Simulation summary

According to r2SCAN, Cu7Pd (Fm-3m) has a unscreened plasma energy of free electrons of 6.75 eV, a plasmonic quality −ε1/ε2 at 633 nm of 0.95, a sunlight absorbed by an opaque piece of 25 %, a daylight through a 10 nm film of 31 % and a mean interband ε2 from 800 to 2500 nm of 46.

At the r²SCAN+rVV10 level, Cl6GaNpRb2 (P-1) shows an effective density of valence states at 300 K of 2.1e+20 per cm³, a distance to the next valence band of its spin of 0.09 eV and a distance to the valence top of the other spin of 1.41 eV.

At the HSE06 level, Br4CeF2K2 (C2/m) shows a computed least direct gap of 2.26 eV and a computed band gap with spin-orbit coupling of 2.17 eV.

At the r2SCAN level, SSe3Zn4 (R3m) shows a mean electron effective mass of 0.16 m_e.

At the HSE06 level, BiCaMnO5 (P21/c) shows a sizes of the largest moments within atomic spheres (Mn) of 1.55 μB.

According to r2SCAN, CuGa2MgRh4 (P4/mmm) has a volume of 13.5 Å³/atom.

At the r²SCAN+rVV10 level, Ag2BiRb4Sb (Amm2) shows an electron mass (along a) of 0.23 m_e, an electron mass (along b) of 0.32 m_e and an electron mass (along c) of 0.39 m_e.

At the r²SCAN+U level, K2MnO11U3 (R-3c) shows a magnetisation of 0.23 T.

According to r²SCAN+U, Li3Co(CO3)(PO4) (P21/m) has a mean Bader basin volume (Li) of 3.4 Å³, a mean Bader basin volume (Co) of 9.5 Å³, a mean Bader basin volume (C) of 3.3 Å³, a mean Bader basin volume (P) of 2.7 Å³ and a mean Bader basin volume (O) of 15.0 Å³.

At the r²SCAN+rVV10 level, C17H13BrClNO (P-1) shows a formation energy of -0.08 eV/atom.

According to r2SCAN, Fe4Sc11 (Fm-3m) has a volume of 20.0 Å³/atom.

At the r2SCAN level, AlNiZnZr (F-43m) shows a mean Bader charge (Zr) of 1.39 e, a mean Bader charge (Ni) of -1.38 e, a mean Bader charge (Zn) of -0.89 e and a mean Bader charge (Al) of 0.89 e.

According to r2SCAN, As3Ca2CuPd4 (P-4m2) has a resistivity times mean free path along worst axis of 23.9 ×10⁻¹⁶ Ω m².

At the r²SCAN+rVV10 level, CaIn5S8 (F-43m) shows a states at the Fermi level of 0.21 per eV per atom.

At the r²SCAN+rVV10 level, F7PbV (P-1) shows a volume of 12.7 Å³/atom.

At the r2SCAN level, CoPZr (Pnma) shows a plasma frequency of 1.00 eV, a rms Fermi velocity of 2.21 ×10⁵ m/s, a resistivity times mean free path of 124 ×10⁻¹⁶ Ω m², a lowest plasma frequency of 0.81 eV, a highest plasma frequency of 1.16 eV and a resistivity times mean free path along best axis of 91.8 ×10⁻¹⁶ Ω m².

According to HSE06, AsBiIn2 (I-42d) has a computed band gap of 0.00 eV.

At the r2SCAN level, AlCa3GaSi2 (Imm2) shows a volume of 24.0 Å³/atom.

According to r2SCAN, CaNi5P3 (Cmcm) has a states at the Fermi level per eV per atom of its element (Ca 3d) of 0.22, a states at the Fermi level per eV per atom of its element (Ni 3d) of 0.51 and a states at the Fermi level per eV per atom of its element (P 3p) of 0.32.

At the r2SCAN level, CuHfRh (Cmcm) shows a permittivity at 633 nm (ε1) of -1.7 and a permittivity at 633 nm (ε2) of 20.

At the r²SCAN+U+rVV10 level, alpha-VO(HPO4)·2H2O shows a shear modulus of 26.0 GPa, a Young's modulus of 63.9 GPa, a Poisson ratio of 0.23, a density of 2.63 g/cm³, a hydrostatic bulk modulus of 34.9 GPa and a universal anisotropy index of 1.7.

At the r²SCAN+rVV10 shifted to the HSE06 gap level, Sc2Te3 (Immm) shows a refractive index at long wavelengths of 3.31, an electronic permittivity of 10.9, a refractive index at 589 nm of 4.28, a birefringence at long wavelengths of 0.161, a birefringence at 589 nm of 0.313 and an onset of direct absorption at 1 per μm of 1.39 eV.

At the r2SCAN level, double perovskite DyO6RuSr2 shows an elastic constant (C46) of 4.9 GPa.

At the r²SCAN+rVV10 level, H2KNaS2 (C2/m) shows a mean electron effective mass of 0.38 m_e.